DFT results

InAuHf4N2 (P-6m2) was studied in r2SCAN, where its electronic DOS at the Fermi energy equals 0.31 per eV per atom.
Co4CeB4 (P42/nmc) was studied in r2SCAN, where its electronic DOS at the Fermi energy equals 0.26 per eV per atom.
LaCo9Ga4 (I4/mcm) was studied in r2SCAN, where its electronic DOS at the Fermi energy equals 0.83 per eV per atom.
Within r2SCAN, Fe3Lu2Si5 (P4/mnc) is found to have an electronic DOS at the Fermi energy of 0.32 per eV per atom.
Within r2SCAN, Ga2ZnRh (Cmcm) is found to have an electronic DOS at the Fermi energy of 0.42 per eV per atom.
Sn2InMg7 (I4/mmm) was studied in r2SCAN, where its electronic DOS at the Fermi energy equals 0.18 per eV per atom.
Within r2SCAN, RhCo2Mo (Cmcm) is found to have an electronic DOS at the Fermi energy of 0.54 per eV per atom.
Within r2SCAN, Pd3Ge (Immm) is found to have an electronic DOS at the Fermi energy of 0.44 per eV per atom.